Relaxed structures from a DFT study of interstitial O near the interface of SiO2 on the polar faces of GaN

They can include metastable forms and reference structures, such as a clean host or a free molecule. Learned potentials proposed many of the starting structures, and made any amorphous part.

A periodic cell (Ga79H6N75O74Si33, charge -2), relaxed in HSE06:
267
Lattice="11.4786 0 0 -0.4415 11.4701 0 0.483 -0.349 25.1699" pbc="T T T"
N 2.313 8.878 0.437
N 8.468 7.237 0.512
N 4.608 11.146 0.61
N 9.394 4.212 0.693
N 6.261 4.91 0.735
N 3.237 5.762 0.716
N 0.129 6.506 0.724
N 5.422 8.048 0.694
N 1.906 0.487 0.849
N 1.027 3.496 0.847
N 10.725 9.595 0.825
N 7.733 10.387 0.849
N 10.328 1.214 0.902
N 7.213 1.953 0.891
N 4.13 2.748 0.96
Ga 4.084 9.382 1.235
Ga 8.028 5.462 1.272
Ga 1.894 7.092 1.273
Ga 10.27 7.768 1.268
Ga 7.212 8.581 1.341
Ga 1.043 10.116 1.332
Ga 6.772 0.145 1.403
Ga 3.735 0.912 1.367
Ga 8.993 2.46 1.439
Ga 2.783 4.021 1.44
Ga 11.137 4.765 1.371
Ga 5.015 6.233 1.375
Ga 0.578 1.731 1.503
Ga 5.899 3.216 1.524
Ga 9.47 10.916 1.503
N 8.084 5.528 3.247
N 1.922 7.083 3.238
N 10.273 7.809 3.241
N 4.113 9.349 3.222
N 6.777 0.149 3.348
N 3.705 0.916 3.327
N 11.17 4.753 3.313
N 5.015 6.289 3.304
N 7.215 8.567 3.28
N 1.044 10.097 3.28
N 0.608 1.704 3.41
N 8.978 2.465 3.375
N 5.901 3.221 3.426
N 2.797 4.009 3.362
N 9.442 10.871 3.414
Ga 3.242 5.81 3.945
Ga 0.145 6.556 3.907
Ga 5.44 8.082 3.937
Ga 1.938 0.404 3.974
Ga 10.312 1.196 4.031
Ga 7.222 1.93 4.021
Ga 4.119 2.705 4.002
Ga 1.027 3.501 3.996
Ga 9.397 4.266 3.967
Ga 6.343 5.027 3.986
Ga 8.533 7.291 3.952
Ga 2.372 8.847 3.95
Ga 10.766 9.57 3.971
Ga 7.662 10.345 3.992
Ga 4.571 11.11 3.981
N 1.933 0.404 5.906
N 7.222 1.94 5.94
N 4.133 2.712 5.93
N 1.039 3.49 5.909
N 9.399 4.265 5.897
N 6.342 5.03 5.917
N 3.266 5.813 5.872
N 0.164 6.559 5.855
N 8.544 7.306 5.899
N 5.465 8.085 5.892
N 2.383 8.86 5.898
N 10.783 9.584 5.91
N 7.672 10.35 5.929
N 4.583 11.119 5.928
N 10.32 1.183 5.954
Ga 2.812 4.029 6.512
Ga 11.179 4.769 6.51
Ga 1.933 7.07 6.526
Ga 6.798 0.16 6.594
Ga 3.682 0.921 6.572
Ga 0.627 1.691 6.564
Ga 8.988 2.47 6.565
Ga 5.912 3.24 6.57
Ga 8.094 5.534 6.605
Ga 5.026 6.305 6.574
Ga 10.312 7.813 6.567
Ga 7.229 8.576 6.595
Ga 4.148 9.341 6.594
Ga 1.051 10.116 6.609
Ga 9.45 10.848 6.58
N 2.828 4.056 8.411
N 11.176 4.753 8.413
N 1.957 7.079 8.444
N 6.817 0.17 8.528
N 3.675 0.932 8.506
N 0.649 1.69 8.484
N 8.992 2.46 8.472
N 5.924 3.249 8.498
N 8.083 5.533 8.544
N 5.048 6.31 8.517
N 10.315 7.806 8.503
N 7.245 8.581 8.545
N 4.171 9.347 8.549
N 9.474 10.827 8.508
N 1.058 10.132 8.569
Ga 4.118 2.76 9.045
Ga 10.334 1.186 9.09
Ga 1.063 3.519 9.056
Ga 9.435 4.233 9.148
Ga 0.195 6.509 9.073
Ga 4.596 11.177 9.144
Ga 7.251 1.971 9.196
Ga 6.318 5.014 9.243
Ga 3.27 5.808 9.153
Ga 8.562 7.301 9.223
Ga 5.504 8.058 9.225
Ga 2.375 8.833 9.173
Ga 10.787 9.555 9.242
Ga 7.713 10.369 9.212
Ga 1.929 0.453 9.285
N 4.093 2.79 10.918
N 1.116 3.547 10.917
N 0.262 6.456 10.933
N 10.362 1.141 10.95
N 9.387 4.232 11.036
N 7.234 1.991 11.116
N 3.305 5.83 11.059
N 2.425 8.852 11.114
N 7.769 10.379 11.143
N 4.591 11.209 11.086
N 6.257 4.997 11.248
N 8.549 7.284 11.19
N 5.519 8.085 11.231
N 10.831 9.457 11.224
N 1.943 0.489 11.351
Ga 4.191 9.413 11.49
Ga 3.788 1.087 11.727
Ga 0.498 1.887 11.725
Ga 5.818 3.131 11.677
Ga 2.796 4.047 11.68
Ga 8.081 5.445 11.749
Ga 10.405 7.546 11.708
Ga 9.579 10.885 11.73
Ga 6.895 0.23 11.799
Ga 11.175 4.646 11.778
Ga 1.93 7.011 11.766
Ga 9.209 2.458 11.895
Ga 7.308 8.635 11.9
Ga 1.093 10.079 11.916
Ga 4.95 6.306 11.958
O 10.973 3.007 12.862
O 10.625 6.065 13.127
O 4.866 1.997 13.193
H 2.745 3.945 13.215
H 1.784 6.9 13.285
O 10.598 -0.143 13.421
O 8.575 1.569 13.389
O 5.993 11.013 13.4
O 8.195 5.221 13.546
O 7.364 8.819 13.726
O 1.35 9.62 13.654
O 4.699 6.388 13.794
Si 9.551 0.691 14.332
Si 9.579 5.575 14.271
Si 6.881 10.184 14.458
Si 4.882 2.337 14.791
O 5.976 3.548 14.918
Si 2.224 9.402 14.96
O 3.332 10.595 14.999
O 8.146 11.038 15.041
Si 3.818 6.593 15.127
O 3.029 8.002 15.051
O 10.038 4.332 15.176
O 3.424 2.816 15.31
O 2.722 5.378 15.299
O 9.478 6.855 15.273
O 10.323 1.615 15.433
O 5.334 1.085 15.707
O 0.879 3.345 15.697
O 5.832 10.016 15.706
Si 10.766 3.098 15.9
Si 2.38 3.909 15.893
Si 4.567 10.983 15.967
O 7.269 5.748 16.059
Si 6.701 4.215 16.198
O 1.336 9.512 16.299
Si 8.393 6.884 16.442
O 4.68 6.647 16.554
O 7.823 3.201 16.746
O 8.006 8.443 16.716
O 10.318 9.833 16.889
O 5.558 4.327 17.35
O 10.285 3.176 17.492
O 2.541 4.025 17.486
Si 0.321 9.558 17.511
Si 8.835 9.596 17.502
O 4.103 10.772 17.505
O 7.905 10.893 17.749
Si 5.182 5.819 17.869
O 9.014 6.411 17.865
Si 8.763 3.102 18.065
O 0.391 8.146 18.329
O 0.754 10.767 18.526
O 6.509 6.317 18.72
O 8.459 1.748 18.888
Si 2.633 4.783 18.883
O 3.972 5.7 18.934
Si 4.744 -0.208 19.022
O 9.222 9.147 19.023
Si 7.862 0.262 19.05
O 8.324 4.286 19.103
O 1.356 5.75 19.134
Si 8.06 5.886 19.061
O 6.273 0.251 19.214
O 3.849 1.123 19.264
Si 0.9 7.238 19.567
O 2.718 3.587 19.953
O 3.886 10.024 20.009
Si 1.06 -0.213 20.068
O 2.201 7.947 20.216
Si 3.009 2.046 20.297
O 1.555 1.301 20.363
Si 9.302 10.053 20.362
O 8.008 11.012 20.39
O 8.533 6.548 20.456
O 10.553 11.067 20.48
O 11.164 7.065 20.648
Si 2.754 9.296 20.917
O 1.508 10.317 21.029
Si 9.7 7.308 21.279
O 9.407 8.891 21.465
O 3.912 2.17 21.635
O 5.332 0.05 22.35
O 3.193 8.881 22.429
Si 4.812 1.496 22.781
O 9.616 6.742 22.819
O 5.71 8.985 23.414
O 6.029 2.275 23.519
O 4.932 4.517 23.493
O 11.064 4.623 23.536
O 1.102 7.677 23.547
O 9.814 2.254 23.608
O 8.367 4.409 23.628
O 2.341 5.081 23.562
O 1.131 1.19 23.736
O 6.971 6.589 23.667
O 7.793 -0.231 23.809
O 4.281 6.943 23.817
Si 2.293 8.709 23.787
O 8.311 8.66 23.84
Ga 5.605 10.727 23.791
O 9.911 10.669 23.825
O 3.698 1.084 23.949
Ga 0.771 5.918 23.941
O 1.698 10.227 23.863
Si 9.803 3.789 24.045
Ga 6.606 4.024 23.959
Si 8.522 7.077 23.954
Ga 10.867 0.906 24.107
Si 3.789 5.413 24.096
Si 5.739 7.59 24.101
Si 2.331 0.301 24.269
Si 8.45 10.191 24.257
H 7.672 1.561 25.038
H 1.52 3.092 24.997
H 11.154 9.362 24.981
H 4.684 2.409 25.116

A periodic cell (Ga79H6N75O74Si33, charge +2), relaxed in HSE06:
267
Lattice="11.4786 0 0 -0.4415 11.4701 0 0.483 -0.349 25.1699" pbc="T T T"
N 2.321 8.863 0.439
N 8.473 7.22 0.512
N 4.612 11.133 0.607
N 9.402 4.201 0.715
N 6.264 4.896 0.748
N 3.241 5.748 0.729
N 0.134 6.493 0.733
N 5.427 8.03 0.692
N 10.727 9.579 0.826
N 1.908 0.477 0.859
N 10.335 1.203 0.919
N 7.214 1.941 0.9
N 1.03 3.485 0.872
N 7.736 10.37 0.856
N 4.129 2.741 0.979
Ga 1.899 7.082 1.25
Ga 10.268 7.753 1.24
Ga 4.09 9.368 1.203
Ga 3.741 0.898 1.335
Ga 8.029 5.45 1.251
Ga 7.215 8.564 1.315
Ga 1.047 10.101 1.301
Ga 6.774 0.129 1.377
Ga 8.994 2.446 1.423
Ga 2.783 4.013 1.442
Ga 11.141 4.754 1.365
Ga 5.019 6.221 1.359
Ga 0.582 1.718 1.5
Ga 5.902 3.203 1.518
Ga 9.473 10.902 1.482
N 1.922 7.067 3.245
N 10.269 7.796 3.242
N 4.114 9.335 3.219
N 6.775 0.137 3.349
N 3.704 0.903 3.329
N 11.17 4.737 3.345
N 8.08 5.513 3.254
N 5.013 6.274 3.31
N 7.214 8.551 3.278
N 1.041 10.082 3.276
N 0.606 1.696 3.441
N 8.971 2.452 3.385
N 5.897 3.206 3.44
N 2.789 3.993 3.396
N 9.439 10.858 3.414
Ga 1.941 0.382 3.933
Ga 9.384 4.251 3.939
Ga 3.243 5.802 3.917
Ga 0.143 6.553 3.868
Ga 8.528 7.276 3.922
Ga 5.438 8.07 3.9
Ga 2.373 8.835 3.912
Ga 10.763 9.557 3.933
Ga 4.57 11.092 3.943
Ga 10.298 1.18 3.996
Ga 7.218 1.913 4
Ga 4.119 2.683 3.974
Ga 1.022 3.489 3.997
Ga 6.341 5.014 3.963
Ga 7.659 10.329 3.954
N 1.934 0.376 5.901
N 4.127 2.691 5.944
N 9.382 4.249 5.906
N 6.335 5.012 5.926
N 3.266 5.8 5.88
N 0.154 6.558 5.857
N 8.533 7.283 5.9
N 5.457 8.07 5.885
N 2.38 8.842 5.89
N 10.772 9.576 5.902
N 7.663 10.335 5.924
N 4.574 11.103 5.923
N 10.3 1.168 5.957
N 7.216 1.927 5.952
N 1.03 3.476 6.002
Ga 11.131 4.798 6.442
Ga 6.785 0.138 6.55
Ga 3.68 0.894 6.537
Ga 0.606 1.615 6.484
Ga 8.975 2.458 6.543
Ga 5.907 3.225 6.536
Ga 2.851 4.025 6.454
Ga 5.031 6.298 6.537
Ga 1.929 7.061 6.478
Ga 10.291 7.814 6.52
Ga 7.218 8.56 6.545
Ga 9.434 10.83 6.538
Ga 8.079 5.521 6.584
Ga 4.144 9.324 6.551
Ga 1.043 10.084 6.559
N 11.154 4.76 8.435
N 1.949 7.06 8.423
N 6.793 0.15 8.517
N 3.66 0.909 8.508
N 0.64 1.654 8.498
N 8.98 2.456 8.493
N 5.886 3.231 8.504
N 2.81 4.041 8.465
N 5.042 6.288 8.515
N 10.293 7.804 8.485
N 7.233 8.564 8.519
N 4.16 9.325 8.541
N 9.465 10.833 8.504
Ga 1.025 3.479 8.559
N 8.08 5.502 8.568
N 1.044 10.108 8.55
Ga 4.107 2.71 9.017
Ga 0.185 6.547 9.007
Ga 10.318 1.176 9.065
Ga 7.21 1.947 9.122
Ga 9.42 4.22 9.146
Ga 3.271 5.834 9.101
Ga 2.368 8.816 9.115
Ga 7.696 10.347 9.141
Ga 4.578 11.142 9.106
Ga 6.306 4.991 9.22
Ga 8.54 7.293 9.182
Ga 5.502 8.045 9.181
Ga 10.771 9.553 9.183
Ga 1.935 0.398 9.252
N 3.981 2.749 10.939
N 0.244 6.532 10.882
N 10.327 1.175 10.953
N 7.17 1.962 11.077
N 9.465 4.191 11.105
N 3.296 5.827 11.061
N 2.422 8.785 11.072
N 7.736 10.364 11.093
N 4.552 11.173 11.089
N 6.248 4.949 11.245
N 8.524 7.273 11.159
N 5.513 8.065 11.21
N 10.808 9.489 11.216
N 1.959 0.359 11.31
Ga 2.877 4.098 11.541
Ga 4.168 9.362 11.458
Ga 6.82 0.164 11.699
Ga 8.985 2.394 11.692
Ga 5.783 3.113 11.734
Ga 10.345 7.645 11.675
Ga 9.5 10.853 11.665
Ga 3.756 1.021 11.78
Ga 11.07 4.982 11.768
Ga 8.056 5.456 11.761
Ga 1.923 7.033 11.765
Ga 7.285 8.623 11.882
Ga 1.125 9.967 11.896
Ga 5.003 6.312 11.962
Ga 0.405 1.23 12.058
N 1.166 3.954 12.474
O 0.876 2.7 13.027
O 10.559 6.213 13.112
O 4.853 2.076 13.17
O 10.832 0.124 13.274
H 1.348 4.54 13.304
H 1.721 6.816 13.267
O 8.894 1.902 13.423
O 6.151 11.278 13.42
O 8.172 5.309 13.547
O 1.399 9.665 13.645
O 7.379 8.945 13.669
O 4.735 6.335 13.761
Si 9.732 0.868 14.319
Si 9.553 5.629 14.29
Si 6.991 10.337 14.419
Si 4.895 2.415 14.801
O 8.375 11.117 14.844
O 5.99 3.619 14.894
O 10.155 4.276 14.914
O 3.1 8.025 14.907
Si 2.304 9.435 14.949
O 3.446 10.6 14.943
Si 3.859 6.616 15.102
O 3.408 2.915 15.191
O 2.722 5.418 15.17
O 9.55 6.836 15.342
O 10.531 1.677 15.456
O 5.314 1.165 15.702
O 5.981 10.197 15.682
O 0.923 3.505 15.774
Si 10.829 3.205 15.935
Si 2.441 4 15.921
O 7.312 5.804 16.034
Si 4.629 11.045 15.97
Si 6.722 4.28 16.194
O 1.442 9.519 16.288
O 4.676 6.666 16.528
Si 8.43 6.924 16.494
O 7.85 3.253 16.695
O 8.084 8.494 16.697
O 10.418 9.822 16.846
O 5.587 4.391 17.34
O 10.265 3.347 17.457
O 2.712 4.147 17.469
Si 0.409 9.553 17.509
Si 8.947 9.621 17.504
O 4.148 10.788 17.48
O 8.044 10.946 17.689
Si 5.208 5.88 17.881
O 9.047 6.436 17.898
Si 8.748 3.17 18.056
O 0.465 8.128 18.291
O 0.824 10.761 18.519
O 6.543 6.407 18.679
O 8.509 1.787 18.827
Si 2.711 4.837 18.92
Si 4.816 -0.213 19.018
Si 7.947 0.284 19.002
O 4.029 5.785 18.97
O 9.321 9.174 19.016
O 6.358 0.229 19.133
O 8.272 4.326 19.094
Si 8.066 5.935 19.089
O 1.405 5.757 19.151
O 3.941 1.125 19.278
Si 0.939 7.252 19.571
O 2.813 3.597 19.92
O 3.964 10.008 19.986
Si 1.134 -0.19 20.059
O 2.228 7.976 20.219
O 1.61 1.336 20.308
Si 3.076 2.055 20.291
O 8.089 11.051 20.344
Si 9.375 10.081 20.365
O 8.542 6.582 20.478
O 10.634 11.079 20.488
O 11.183 7.09 20.627
Si 2.817 9.314 20.912
O 1.606 10.375 21.027
Si 9.73 7.335 21.287
O 9.436 8.919 21.47
O 3.93 2.186 21.657
O 5.347 0.058 22.332
O 3.225 8.89 22.433
Si 4.827 1.495 22.792
O 9.65 6.748 22.819
O 5.719 8.971 23.418
O 4.942 4.501 23.505
O 1.123 7.658 23.544
O 9.793 2.236 23.645
O 6.041 2.26 23.556
O 11.078 4.6 23.556
O 2.345 5.049 23.581
O 8.383 4.427 23.66
O 6.977 6.57 23.661
O 7.802 -0.24 23.823
O 1.137 1.191 23.756
O 4.28 6.928 23.824
O 8.315 8.639 23.849
Si 2.308 8.698 23.77
Ga 5.618 10.716 23.759
Ga 6.619 4.013 23.949
Ga 0.78 5.903 23.927
Si 8.531 7.053 23.94
O 1.696 10.21 23.88
O 9.924 10.652 23.851
O 3.716 1.057 23.963
Ga 10.872 0.895 24.099
Si 9.811 3.778 24.054
Si 3.795 5.395 24.095
Si 5.745 7.57 24.088
Si 2.337 0.289 24.265
Si 8.456 10.172 24.253
H 7.669 1.556 25.045
H 1.525 3.082 25.019
H 11.153 9.35 24.98
H 4.687 2.415 25.133

A periodic cell (Ga79H6N75O73Si33), relaxed in r2SCAN:
266
Lattice="11.4786 0 0 -0.4415 11.4701 0 0.483 -0.349 25.1699" pbc="T T T"
N 2.284 8.835 0.422
N 8.44 7.187 0.506
N 4.579 11.099 0.596
N 9.362 4.165 0.69
N 6.234 4.862 0.738
N 3.209 5.716 0.699
N 0.099 6.463 0.703
N 5.395 7.994 0.674
N 1.866 0.445 0.838
N 0.99 3.451 0.838
N 10.687 9.547 0.818
N 7.699 10.34 0.838
N 10.293 1.174 0.902
N 7.181 1.906 0.893
N 4.095 2.705 0.957
Ga 10.234 7.717 1.248
Ga 4.055 9.33 1.205
Ga 3.698 0.865 1.341
Ga 7.998 5.414 1.268
Ga 1.863 7.043 1.25
Ga 7.179 8.534 1.326
Ga 1.006 10.072 1.311
Ga 6.74 0.098 1.392
Ga 8.957 2.416 1.439
Ga 2.745 3.978 1.421
Ga 11.102 4.721 1.356
Ga 4.982 6.184 1.362
Ga 0.543 1.687 1.497
Ga 5.865 3.166 1.522
Ga 9.432 10.873 1.491
N 1.878 7.016 3.228
N 10.227 7.749 3.234
N 4.074 9.291 3.199
N 3.657 0.863 3.317
N 11.121 4.695 3.313
N 8.041 5.464 3.255
N 4.971 6.229 3.302
N 7.171 8.514 3.28
N 0.996 10.042 3.273
N 6.736 0.098 3.351
N 0.558 1.652 3.414
N 8.931 2.41 3.389
N 5.856 3.162 3.433
N 2.747 3.95 3.352
N 9.391 10.823 3.412
Ga 3.198 5.742 3.933
Ga 0.099 6.496 3.89
Ga 8.484 7.229 3.932
Ga 5.391 8.023 3.915
Ga 2.332 8.784 3.907
Ga 10.71 9.514 3.938
Ga 4.523 11.051 3.946
Ga 1.889 0.352 3.956
Ga 10.264 1.143 4.028
Ga 7.176 1.876 4.029
Ga 4.068 2.653 3.987
Ga 0.981 3.449 3.989
Ga 9.353 4.206 3.974
Ga 6.296 4.967 3.982
Ga 7.616 10.292 3.987
N 1.869 0.346 5.906
N 4.069 2.658 5.928
N 0.981 3.428 5.918
N 9.348 4.191 5.93
N 6.286 4.961 5.929
N 3.215 5.724 5.874
N 0.103 6.487 5.858
N 8.48 7.228 5.894
N 5.402 8.016 5.885
N 2.341 8.781 5.859
N 10.7 9.521 5.892
N 4.526 11.05 5.901
N 10.26 1.123 5.973
N 7.167 1.882 5.972
N 7.617 10.292 5.953
Ga 3.639 0.86 6.53
Ga 2.745 3.952 6.54
Ga 11.129 4.695 6.523
Ga 1.889 6.994 6.481
Ga 10.243 7.746 6.522
Ga 0.992 10.021 6.516
Ga 6.715 0.096 6.579
Ga 0.563 1.64 6.561
Ga 8.936 2.398 6.592
Ga 5.835 3.177 6.574
Ga 8.033 5.461 6.601
Ga 4.966 6.235 6.565
Ga 7.163 8.499 6.56
Ga 4.092 9.281 6.568
Ga 9.397 10.798 6.58
N 1.91 6.983 8.403
N 6.706 0.103 8.539
N 3.626 0.863 8.457
N 0.575 1.638 8.508
N 8.944 2.375 8.549
N 5.829 3.175 8.523
N 2.728 3.962 8.467
N 11.118 4.676 8.458
N 4.981 6.23 8.524
N 10.227 7.739 8.479
N 7.17 8.496 8.524
N 4.106 9.285 8.546
N 0.982 9.988 8.456
N 8.017 5.448 8.569
N 9.412 10.792 8.577
Ga 0.144 6.472 8.986
Ga 1.88 0.304 9.104
Ga 4.019 2.662 9.105
Ga 2.313 8.733 9.104
Ga 7.594 10.288 9.121
Ga 10.318 1.14 9.168
Ga 7.15 1.902 9.158
Ga 0.989 3.44 9.156
Ga 9.368 4.177 9.152
Ga 3.204 5.721 9.161
Ga 8.483 7.228 9.201
Ga 5.425 7.983 9.206
Ga 10.745 9.47 9.16
Ga 4.474 11.114 9.184
Ga 6.239 4.934 9.255
N 0.196 6.491 10.852
N 1.858 0.201 10.973
N 3.957 2.686 10.98
N 2.346 8.715 11.045
N 7.149 1.909 11.106
N 0.931 3.465 11.113
N 9.357 4.151 11.105
N 3.225 5.737 11.064
N 7.622 10.309 11.07
N 10.358 1.107 11.205
N 8.475 7.216 11.19
N 5.448 8.016 11.233
N 4.432 11.147 11.189
N 6.2 4.908 11.268
N 10.739 9.411 11.258
Ga 9.422 10.762 11.426
Ga 4.075 9.313 11.466
Ga 11.124 4.8 11.584
Ga 6.688 0.135 11.694
Ga 8.934 2.364 11.695
Ga 5.683 3.06 11.739
Ga 10.321 7.528 11.674
Ga 0.782 1.613 11.775
Ga 2.718 3.951 11.836
Ga 7.993 5.39 11.794
Ga 1.889 6.939 11.76
Ga 1.095 9.986 11.811
Ga 3.445 1.056 11.941
Ga 7.22 8.559 11.874
Ga 4.875 6.22 11.956
O 2.07 1.641 13.098
O 10.646 6.011 13.067
O 5.019 2.137 13.262
H 2.793 4.252 13.326
H 1.678 6.91 13.272
O 6.767 -0.064 13.467
O 8.921 2.074 13.541
O 8.2 5.289 13.593
O 1.454 9.775 13.594
O 7.434 8.97 13.671
O 4.777 6.388 13.791
Si 9.617 5.603 14.264
Si 7.023 10.337 14.414
Si 9.342 1.191 14.735
Si 5.008 2.493 14.838
O 3.163 8.126 14.902
Si 2.359 9.536 14.895
O 8.456 11.155 14.9
O 6.124 3.687 14.96
O 3.517 10.691 14.951
O 10.15 4.305 15.066
Si 3.91 6.704 15.117
O 9.633 6.879 15.271
O 3.579 3 15.387
O 2.772 5.546 15.367
O 10.459 1.757 15.69
O 6.043 10.229 15.7
O 5.462 1.228 15.753
O 0.996 3.499 15.782
Si 2.519 4.061 15.962
Si 4.697 11.121 15.975
Si 10.917 3.325 16.078
O 7.41 5.883 16.074
Si 6.817 4.364 16.239
O 1.492 9.609 16.252
O 4.787 6.802 16.53
Si 8.549 7 16.456
O 8.203 8.582 16.66
O 7.957 3.319 16.755
O 10.491 9.952 16.887
O 5.686 4.498 17.393
O 2.666 4.153 17.55
Si 0.501 9.637 17.498
Si 9.018 9.707 17.519
O 4.222 10.847 17.494
O 10.373 3.472 17.609
O 8.114 11.046 17.706
Si 5.277 6.003 17.875
O 9.136 6.536 17.893
Si 8.826 3.279 18.143
O 0.512 8.206 18.282
O 0.948 10.824 18.529
O 6.605 6.55 18.689
O 8.585 1.879 18.893
Si 2.768 4.919 18.946
O 4.074 5.889 18.943
Si 4.872 -0.13 19.024
Si 8.01 0.371 19.037
O 9.348 9.235 19.035
O 8.311 4.451 19.135
Si 8.125 6.07 19.082
O 6.419 0.322 19.154
O 1.466 5.848 19.203
O 3.995 1.214 19.271
Si 0.986 7.346 19.582
O 2.925 3.716 19.997
O 4.025 10.094 20.005
Si 1.21 -0.093 20.052
O 2.254 8.111 20.222
O 1.644 1.454 20.257
Si 3.129 2.145 20.291
Si 9.44 10.147 20.383
O 8.151 11.12 20.371
O 8.585 6.711 20.477
O 10.703 11.149 20.454
O 11.227 7.172 20.635
Si 2.87 9.423 20.944
O 1.691 10.528 21.067
Si 9.783 7.411 21.317
O 9.52 9.002 21.504
O 3.953 2.191 21.676
O 5.344 0.024 22.324
O 3.238 8.945 22.459
Si 4.82 1.457 22.806
O 9.672 6.763 22.823
O 5.721 8.941 23.394
O 4.919 4.459 23.484
O 11.048 4.571 23.525
O 2.319 5.015 23.543
O 1.127 7.617 23.479
O 6.033 2.217 23.578
O 9.765 2.209 23.601
O 8.355 4.4 23.615
O 6.966 6.544 23.638
O 1.103 1.168 23.717
O 7.777 -0.266 23.79
O 4.263 6.894 23.782
O 8.305 8.618 23.822
Si 2.28 8.684 23.767
O 9.898 10.635 23.823
Ga 5.589 10.68 23.775
O 3.682 1.002 23.938
Ga 0.754 5.873 23.915
Si 8.52 7.032 23.936
O 1.61 10.174 23.865
Si 9.779 3.747 24.036
Ga 6.596 3.986 23.962
Ga 10.839 0.876 24.103
Si 3.768 5.362 24.072
Si 5.725 7.538 24.073
Si 2.29 0.253 24.248
Si 8.43 10.151 24.24
H 7.635 1.522 25.037
H 1.479 3.045 24.984
H 11.114 9.322 24.972
H 4.668 2.38 25.113
